Q: What does HSE06 hybrid DFT give for orthorhombic Zn₂SnGeN₄ in No. 31 ((010)-plane biaxial strain: +2.25%)?
A: The longest center-to-vertex distance in the Zn coordination polyhedron is 2.102 angstrom and the out-of-plane strain ε⊥ for the (010) orientation is -1.526 %.

Task: estimate the r2SCAN meta-GGA result for monoclinic Cd₃Zn₃SeTe₅ in No. 10 (under an applied pressure of 1.5 GPa).
Answer: longest center-to-vertex distance in the Zn coordination polyhedron 3.101 angstrom and relative volume change -3.018 %

Task: estimate the r2SCAN meta-GGA result for Sr4In2Zn6Sn3Ge5 in Fmm2 (+0.75% biaxial strain in the (001) plane).
Answer: longest center-to-vertex distance in the Zn coordination polyhedron 2.861 angstrom and out-of-plane strain ε⊥ for the (001) orientation -0.394 %

Task: estimate the r2SCAN meta-GGA result for orthorhombic Zr₂Zn₃Al₃ in No. 47 ((100)-plane biaxial strain: +1.5%).
Answer: longest center-to-vertex distance in the Zn coordination polyhedron 2.920 angstrom and out-of-plane strain ε⊥ for the (100) orientation -0.875 %

Q: What does r2SCAN meta-GGA give for HgZn3SSe3 in Cm (+1.2% biaxial strain in the (001) plane)?
A: The longest center-to-vertex distance in the Zn coordination polyhedron is 2.493 angstrom and the out-of-plane strain ε⊥ for the (001) orientation is -1.269 %.

Q: What does r2SCAN meta-GGA give for monoclinic Cd₃Hg₂ZnTe₆ in No. 8 ((001)-plane biaxial strain: -1.5%)?
A: The longest center-to-vertex distance in the Zn coordination polyhedron is 2.680 angstrom and the out-of-plane strain ε⊥ for the (001) orientation is 1.322 %.

Task: estimate the r2SCAN meta-GGA result for monoclinic Sc₆Zn₆SnPb₂ in No. 12 (under an applied pressure of 6 GPa).
Answer: longest center-to-vertex distance in the Zn coordination polyhedron 2.868 angstrom and relative volume change -6.501 %

Q: What does r2SCAN meta-GGA give for orthorhombic ZnSnBi₂ in No. 59 (+1% [001] uniaxial strain)?
A: The longest center-to-vertex distance in the Zn coordination polyhedron is 3.391 angstrom and the ⟨ε⊥⟩ is -0.409 %.

Task: estimate the HSE06+D3 result for C2H6Zn in P21/c (at 8 GPa).
Answer: longest center-to-vertex distance in the Zn coordination polyhedron 1.922 angstrom and relative volume change -30.66 %

Q: What does HSE06 hybrid DFT give for MgZnTe2 in Pmn21 (+1% uniaxial strain along [100])?
A: The longest center-to-vertex distance in the Zn coordination polyhedron is 2.694 angstrom and the ⟨ε⊥⟩ is -0.294 %.

Task: estimate the r2SCAN meta-GGA result for orthorhombic Cs₂ZnCl₃F₂ in No. 38 (+0.5% [010] uniaxial strain).
Answer: longest center-to-vertex distance in the Zn coordination polyhedron 2.392 angstrom

Q: What does r2SCAN+D3(BJ) give for C6H16ClIN2Zn in C2/c (at 1 GPa)?
A: The longest center-to-vertex distance in the Zn coordination polyhedron is 2.211 angstrom and the relative volume change is -7.194 %.

Task: estimate the r2SCAN meta-GGA result for monoclinic Rb₃KZn₂Pb₂ in No. 6 ((001)-plane biaxial strain: -0.75%).
Answer: longest center-to-vertex distance in the Zn coordination polyhedron 2.659 angstrom and out-of-plane strain ε⊥ for the (001) orientation 0.951 %

Task: estimate the HSE06 hybrid DFT result for PbZn2O3 in Immm (at 10 GPa).
Answer: longest center-to-vertex distance in the Zn coordination polyhedron 2.091 angstrom and relative volume change -6.245 %

Q: What does HSE06 hybrid DFT give for monoclinic Cd₂Zn₂Se₃Te in No. 5 ((001)-plane biaxial strain: +1%)?
A: The longest center-to-vertex distance in the Zn coordination polyhedron is 2.645 angstrom and the out-of-plane strain ε⊥ for the (001) orientation is -1.029 %.

Task: estimate the r2SCAN meta-GGA result for monoclinic Sc₂Au₂Zn₃ in No. 12 ((100)-plane biaxial strain: -1.2%).
Answer: longest center-to-vertex distance in the Zn coordination polyhedron 2.683 angstrom and out-of-plane strain ε⊥ for the (100) orientation 1.523 %